Computed values

Calculations on gaseous SnH2Et2 (name: diethyldihydridotin) with binary-encounter-Bethe (BEB) theory on Hartree-Fock orbitals with an ωB97M-V threshold (remark: not checked against measurements) yield a total electron impact ionisation cross-section at 10 eV of 0.0973 Å², a total electron impact ionisation cross-section at 12 eV of 0.660 Å², a total electron impact ionisation cross-section at 15 eV of 2.28 Å², a total electron impact ionisation cross-section at 20 eV of 6.03 Å², a total electron impact ionisation cross-section at 30 eV of 11.3 Å² and a total electron impact ionisation cross-section at 50 eV of 15.3 Å².
With HSE06 on r2SCAN geometries, we obtain for an O atom (bonded to 2 In and 2 Zn; 4.00 Å from the defect) at an O vacancy holding two H (charge +2; as one H on metal and a hydroxyl; the missing O was bonded to 3 Ga; nearest metals Ga at 1.6 Å, Ga at 2.1 Å, Ga at 2.7 Å, Ga at 2.9 Å and In at 3.4 Å) in amorphous InGaZnO₄ quenched at 3 K/ps (remark: such values missed their lab check; a learned potential made the glass; includes a lasting rearrangement of the glass) a nuclear quadrupole coupling constant C_Q of ¹⁷O of -2.14 MHz.
With r2SCAN+rVV10//rev-vdW-DF2, we obtain for scission of surface-bound CC(O)CHC(C)O into surface-bound CC(O)CHCO and a carbon adatom on Mo(111) (remark: the same calculation in rev-vdW-DF2 missed its lab check) a forward barrier Ea,fwd, referenced to the adsorbed reactant of 0.97 eV.
Calculations on AlMe2Cl adsorbed on fluorinated monoclinic HfO2(-111), with 18.3 F per nm² (coverage 0.76 per nm², intact) with HSE06-D3//r2SCAN+rVV10 (remark: not checked against measurements; the surface is metastable, as it has a lower form; a bond of the surface opens) yield an adsorption energy relative to half a free dimethylaluminum chloride molecule, [AlMe2Cl]2 of -0.87 eV.
Calculations on the surface reaction H₂O_ads → OH_ads + H_ads on Ir(111) with 13.6 × 10¹⁴ cm⁻² of preadsorbed F (A = 1.03 nm²) with rev-vdW-DF2 (remark: not checked against measurements) yield a reaction energy E_rxn, non-interacting separate adsorbates of 1.32 eV.
Calculations on the gas-phase reaction MoH2Cp2 + Si(OH)(NH2)3 → MoH2(OSi(NH2)3)Cp + CpH (second reactant: a molecular model of a silanol on nitride; surface modeled: silicon nitride) with PW6B95-D3(BJ)//ωB97X-D3(BJ) (remark: not checked against measurements) yield an enthalpy change from reactants to products at 298 K of 139.6 kJ/mol.
With scalar-relativistic CCSD(T), we obtain for an isolated pair of neutral O and Y atoms (lowest electronic state found, relative to the separate atoms) (remark: not checked against measurements) an interaction potential at an internuclear distance of 0.3 Å of 2543.9 eV, an interaction potential at an internuclear distance of 0.35 Å of 1732.2 eV, an interaction potential at an internuclear distance of 0.4 Å of 1219.3 eV, an interaction potential at an internuclear distance of 0.45 Å of 885.2 eV, an interaction potential at an internuclear distance of 0.5 Å of 659.7 eV and an interaction potential at an internuclear distance of 0.6 Å of 382.4 eV.
Calculations on an O atom (bonded to 4 Zn; 3.25 Å from the defect) at interstitial H (charge -1; as a hydroxyl; nearest metals Zn at 2.2 Å, Zn at 2.4 Å, Zn at 2.4 Å, Zn at 2.4 Å and Zn at 2.4 Å) in In-Zn-O in the amorphous phase (In:Zn at. ratio 1:3) with LAK on r2SCAN geometries (remark: such values missed their lab check; a learned potential made the glass; it may ionize in a larger cell; metals trap two of the electrons, and in HSE06 such forms are almost never as stable as charge +1) yield a nuclear quadrupole coupling constant C_Q of ¹⁷O of 1.95 MHz.
Calculations on an O atom (bonded to 3 In; to 4 In without the defect; 1.86 Å from the defect) at an O vacancy (charge +2; the missing O was bonded to 4 In; nearest metals In at 2.1 Å, In at 2.2 Å, In at 2.3 Å, In at 2.7 Å and In at 3.5 Å) in a-In₂O₃ with LAK on r2SCAN geometries (remark: such values missed their lab check; a learned potential made the glass; the structure isn't a minimum in HSE06; includes a lasting rearrangement of the glass) yield a nuclear quadrupole coupling constant C_Q of ¹⁷O of 6.14 MHz.
Calculations on the reaction MoO2Cl2 → MoO2Cl* + Cl* at a full inhibitor layer of (dimethylamino)trimethylsilane (bound by SiMe3(NMe2) → SiC5H14N* + ½ H2; 1.8 per nm²) on bare Pt(111) (1.67 nm² cell) with r2SCAN+rVV10 yield a d(Mo–Cl) of the reacting pair at the TS of 3.42 angstrom, a d(Mo–Pt) of the reacting pair at the TS of 2.48 angstrom and a d(Cl–Pt) of the reacting pair at the TS of 2.54 angstrom.
Calculations on a Si dangling bond (backed by three Si, a model of the Pb1 centre) with added Cl near the interface of Si₄O₅N₂/Si(001) (1.1 Å from interface 2 on the Si side) with DFT (r2SCAN) (remark: one site in one model; the site was built around H, so may be tight; a lower structure may be missing; not checked against measurements) yield a ΔE_pass (molecular Cl₂ reference, EF at Si midgap, negative if exothermic) of -1.40 eV and a HCl passivation energy E_pass with 1/2 H₂ evolved (EF = Ev + Eg/2 of Si, exothermic if negative) of -0.44 eV.
Calculations on aqueous Si–F bond cleavage in Si(OH)₂F-F by H2O with the assistance of HF (with 3 extra explicit water molecules and 1 M etchant, via an associative route other than the lowest route identified) with ωB97M-V/SMD//B3LYP-D4 (remark: this method missed its lab check) yield a maximum Gibbs energy rise from the reactants or any minimum to a later transition state at 25 °C of 58.5 kJ/mol.
Calculations on the P_Si defect in beta-silicon nitride (net magnetization 1 μB (q = 0), 0 μB (q = -1), metastable geometry for q = 0) with DD-r2SCAN (remark: one charge is never the lowest (negative U); it has rearranged away from the named sites; one vibration describes it poorly; such barriers missed their lab check, and real ones can be far lower) yield a hole capture barrier from Marcus theory (initial charge state -1) of 0.16 eV.
With r2SCAN+rVV10, we obtain for Cu_5 cluster on the clean ZrN(100) surface (no reaction with the surface) (remark: this method missed its lab check; the flat form isn't level) an energy of the heaped or upright form less the flat-lying form of -0.21 eV.
With rev-vdW-DF2, we obtain for the formation of HiPr-amd* and NH₂NH* from iPr-amd* and N₂H₄* on the Cu(111) facet (HiPr-amd: N,N'-diisopropylacetamidine, iPr-amd: N,N'-diisopropylacetamidinate) (remark: this method missed its lab check) an activation energy relative to the separately adsorbed reactants of 0.56 eV.
Calculations on Si randomly substituted for Ti in TiSi (titanium monosilicide) (space group Pnma) (concentration 24% on the titanium sublattice, 12.0 per 100 sites overall, frozen ions, orientationally averaged) with r2SCAN + Kubo-Greenwood on PBEsol geometries (remark: not checked against measurements; may be somewhat high, as the method gives the perfect crystal a resistivity too; the host has few or slow carriers, so it may be off severalfold; the lattice partly rebuilt itself on relaxing) yield a residual resistivity ρ0 of 170 μΩ-cm and a residual resistivity per unit defect concentration of 14 μΩ cm per % of sites.
With transition-state theory on CCSD(T)//PBE0-D3(BJ), we obtain for the gas-phase reaction Hf(NMe2)4 → HfH(NMe2)3 + MeN=CH2 (remark: not checked against measurements; the saddle lies below the separated products) a log10(k∞/s⁻¹) at 200 °C of -6.9, a log10(k∞/s⁻¹) at 300 °C of -3.5 and a log10(k∞/s⁻¹) at 400 °C of -1.0.
With r2SCAN with HSE06 band edges, we obtain for the Ag_Al defect in wurtzite aluminum nitride a ZPL of the conduction-band-to-defect transition (initial charge state -1) of 2.85 eV, a Franck–Condon shift for electron capture at charge -1 of 0.61 eV, a mean phonon energy Eph for capture of an electron by the -1 charge state of 77 meV, a S (Huang–Rhys, lower bound) for e⁻ capture at q = -1 of 7.9, a classical electron capture barrier for charge state -1 of 2.07 eV and a full width at half maximum of the emission band at 300 K for electron capture at charge -1 of 0.54 eV.
With optB88-vdW//rev-vdW-DF2, we obtain for splitting of chemisorbed SiClI₃ into adsorbed SiI₃ and a chlorine adatom on Si-terminated Mo₃Si(110) (remark: the same calculation in rev-vdW-DF2 missed its lab check; only an estimate, as no saddle converged; further bonds break past the saddle) a forward barrier Ea,fwd, referenced to the adsorbed reactant of 0.56 eV and an Ea,app (from the gas-phase reactant) of -1.88 eV.
Calculations on MoSi₂ (molybdenum disilicide) (space group I4/mmm) (C11b crystal, stretched equibiaxially in the (110) plane, thickness unconstrained) with DFT (r2SCAN) yield a stored elastic energy when biaxially strained by 0.8% of 3.0 meV atom⁻¹, a stored elastic energy when biaxially strained by 2% of 17.8 meV atom⁻¹, a stored elastic energy when biaxially strained by 4% of 66.4 meV atom⁻¹, a stored elastic energy when biaxially strained by 6% of 139.7 meV atom⁻¹ and a stored elastic energy when biaxially strained by 8% of 232.4 meV atom⁻¹.
Calculations on the gas-phase reaction BH2(NEtMe) → BH2 + NEtMe with a collision-limit estimate on CCSD(T)//PBE0-D3(BJ) (remark: not checked against measurements) yield an upper-limit estimate of log10(k∞ / s⁻¹) at T = 200 °C of -41.5, an upper-limit estimate of log10(k∞ / s⁻¹) at T = 300 °C of -30.9 and an upper-limit estimate of log10(k∞ / s⁻¹) at T = 400 °C of -23.4.
With ωB97X-D3(BJ), we obtain for gaseous SeHBr (name: bromohydridoselenium) a net Hirshfeld charge on the Se atom of 0.02 e, a net Hirshfeld charge on the H atom of 0.05 e and a net Hirshfeld charge on the Br atom of -0.08 e.
With DFT (r2SCAN), we obtain for an O atom (neighbours In at 2.07 Å (which has 6 O), In at 2.15 Å (6 O), In at 2.26 Å (6 O)) in In-Ga-O in the amorphous phase (In:Ga at. ratio 3:1) (undefected host, quenched structure no. 2) (remark: not checked against measurements; a learned potential made the glass) an O 1s binding energy shift without final-state effects, relative to the O average in the defect-free film of -0.49 eV.
Calculations on the Σ83 (119)[1-10] symmetric tilt grain boundary in diamond-cubic Si with DFT-PBEsol (remark: from thin grains and few k-points, so it can be tenths of an eV off; a lower structure may exist; may depend on the cell's size) yield a topmost occupied level with respect to the bulk VBM of -0.14 eV and a lowest unoccupied level with respect to the bulk conduction band bottom of 0.15 eV.
Calculations on the reaction Rh(cod)(Cp)* → Rh(cyclo[CCHCHCHCH])(cod)* + H* on Rh(111) precovered with 5.1 H per nm² (1.57 nm² cell, cod: 1,5-cyclooctadiene) with harmonic transition-state theory on rev-vdW-DF2 (remark: this method missed its lab check on clean surfaces' barriers; the barrier may be too high, as the path starts above the reactants' lowest state; any barrier to entering the layer is left out; may be too fast, as any rise to the separated fragments isn't counted) yield a log10 of the reactive uptake coefficient at 300 °C, excluding site blocking by the layer of 0.0.
With r2SCAN+rVV10, we obtain for a free-standing rutile (P42/mnm) SnO₂(100) slab with 5 cation layers (adsorbate-free) (remark: not checked against measurements) a cation sublattice layer spacing L1–L2 (L1 at the surface, both faces averaged) of 2.401 angstrom and a cation sublattice layer spacing L2–L3 (L1 at the surface, both faces averaged) of 2.376 angstrom.
Calculations on a Ga atom (bonded to 4 O at 1.81 to 1.92 Å) in amorphous In-Ga-Zn oxide (In:Ga:Zn = 1:4:1) (defect-free, quenched sample 2) with DFT (r2SCAN) (remark: such values missed their lab check; a learned potential made the glass) yield a C_Q(⁷¹Ga) of 19.7 MHz and a ηQ of 0.39.
With r2SCAN+rVV10//rev-vdW-DF2, we obtain for the reaction Al(Me-amd)(CH3)* → Al(CH3)* + Me-amd* on Al-terminated θ-CuAl2(001) (Me-amd: N,N'-dimethylacetamidinate) (remark: the same calculation in rev-vdW-DF2 missed its lab check) a forward barrier Ea,fwd, referenced to the adsorbed reactant of 0.55 eV.
With ωB97X-D3(BJ), we obtain for gaseous Hf(OMe)4(OH2) (name: aquatetramethoxohafnium) an energy of zero-point vibrations of 5.209 eV.
With PBEsol on r2SCAN+rVV10 geometries, we obtain for La in place of Hf at the head-to-tail 90° domain wall on (011) in polar orthorhombic (Pca21) Hf0.5Zr0.5O2 (a twin that exchanges b and c, by the operation (a,c,b), cations ordered in planes that alternate along a, charge -1, defect at (0, 0, 0) of the non-polar parent's cell, one defect per 75 Å² of wall, wall moving with oxygen staying in its cation tetrahedron) (remark: not checked against measurements; the periodic cell distorts the wall's potential step; the wall slides freely from some places; uncorrected for its images' field, which can attract the wall) an overall energy barrier for the domain wall to pass the defect, easier direction of 0.277 eV and an overall activation energy for the domain wall to cross the defect, harder direction of 0.445 eV.
With DFT-PBEsol, we obtain for wurtzite-type ZnO with magnesium substituted on 50% of the cation sites ((0001) layer biaxially strained by -3%, one quasi-random Zn₂₄Mg₂₄O₄₈ structure, one polar domain) (remark: the same calculation in r2SCAN+rVV10 missed its lab check) an effective d33 of a film clamped by its substrate, along the film normal of 4.28 pm/V.
Calculations on the gas-phase dissociative ionization e⁻ + GeHMe → GeH⁺ + CH3 + 2 e⁻ with CCSD(T)//ωB97X-D3(BJ) (remark: not checked against measurements) yield a reaction threshold energy from thermochemistry at 0 K of 10.45 eV.